DFT results

TlCl3 [I4/mmm] | r²SCAN+rVV10 | net magnetic moment: 0.00 μB per atom
ZnGa2P4 [C2/c, no. 15] | r2SCAN | net magnetic moment: 0.00 μB per atom